Calculated properties

According to DD-r2SCAN, Sc on Si's site in 3C-SiC [F-43m] (net spin 1 μB at charge 0 and 0 μB at charge -1) (remark: such barriers missed their lab check, and real ones can be far lower) has an electron capture barrier E$_b$ (classical, CCD, initial charge state q = 0) of 0.91 eV, a ΔE$_b$ for e⁻ capture (Marcus), initial charge state 0 of 1.02 eV and a Marcus barrier for hole capture in charge state -1 of 0.03 eV. At the HSE06 hybrid DFT level, Ti-site Co ($\mathrm{Co_{Ti}}$) in rutile titania [P4$_2$/mnm] (total magnetization (μB): 2 for q = +1, 1 for q = 0) (remark: one charge is never the lowest (negative U); the same atoms are lower as another defect; a real capture probably passes through an excited state; depends on the cell's size; such barriers missed their lab check, and real ones can be far lower) shows an electron capture barrier E$_b$ (classical, CCD, initial charge state q = +1) of 1.39 eV. At the HSE06 hybrid DFT level, a complex of O-site C and Hf-site La ($\mathrm{C_{O}}$–$\mathrm{La_{Hf}}$) in baddeleyite-type hafnia (on O bonded to 3 Hf at 2.08 Å on average, magnetization 1 μB per cell at charge +2 and 2 μB per cell at charge +1, not the lowest-energy form at charge +1) (remark: it has rearranged away from the named sites; one charge is never the lowest (negative U); the host also self-traps holes; from an extrapolated curve; such barriers missed their lab check, and real ones can be far lower) shows an E$_b$,p (classical, CC diagram, q = +1 before capture) of 2.43 eV. At the HISS level, vanadium (V, which isn't a vacancy) on Zr's site in monoclinic ZrO2 [P21/c] (net spin 2 μB at charge -1 and 3 μB at charge -2) (remark: such barriers missed their lab check, and real ones can be far lower) shows an electron capture barrier E$_b$ (classical, CCD, initial charge state q = -1) of 0.00 eV and a ΔE$_b$ for e⁻ capture (Marcus), initial charge state -1 of 0.00 eV. According to r2SCAN meta-GGA, Al-site Ge ($\mathrm{Ge_{Al}}$) in alpha-aluminum oxide (total magnetization (μB): 1 for q = -2, 0 for q = -3) (remark: one charge is never the lowest (negative U); such barriers missed their lab check, and real ones can be far lower) has an electron capture barrier E$_b$ (classical, CCD, initial charge state q = -2) of 0.41 eV and a ΔE$_b$ for e⁻ capture (Marcus), initial charge state -2 of 0.33 eV.